Simulation summary

formula & symmetry & case & method & remark & result \\
\hline
Si2CGe & Pmc21 & (110) surface, 15.1 Å film & r2SCAN & doubtful: it includes the strain energy of another functional's geometry & surface formation energy 0.67 J/m2 \\
PdNiSi2 & Pmn21 & - & r2SCAN & - & formation enthalpy -0.44 eV/atom \\
LiRhAl$_2$ & Fm-3m, #225 & (110) slab, film thickness 8.5 Å & PBEsol & - & work function 3.86 eV \\
NiCuSb$_2$ & P-3m1, #164 & - & PBEsol & - & density of electronic states g(E) within roughly 0.2 eV on either side of the Fermi level 0.388 states/eV per atom; average electron speed at the Fermi level 7.282 10⁵ m/s \\
HfTiGe$_2$ & P2$_1$/m, #11 & - & PBEsol & - & lattice parameter along the a axis 5.203 Å; b-axis lattice constant 3.803 Å; c 6.782 Å; ρ$_{calc}$ 9.198 g cm⁻³; average nearest-neighbor distance ⟨d$_{NN}$⟩ 2.611 Å; cell angle beta (conventional cell) 90.44 ° \\
CsK3Cl4 & Pm-3m & - & rSCAN & doubtful: it includes the strain energy of another functional's geometry & enthalpy of mixing ΔH$_{mix}$ from the Fm-3m end members KCl and CsCl 42.55 meV atom⁻¹ \\
CuYOS & R3m, #160 & (11-20) slab, film thickness 9.5 Å & PBEsol & - & average nearest-neighbor distance ⟨d$_{NN}$⟩ 2.148 Å; z$_{max}$ − z$_{min}$ of the slab's atomic positions 8.386 Å; shortest interatomic distance 2.037 Å \\
In$_5$GaAs$_5$Sb & P3m1, #156 & neutral Ga vacancy, supercell size: 48 atoms, reference: pure elements & WC & doubtful: it includes the strain energy of another functional's geometry & formation enthalpy 2.81 eV \\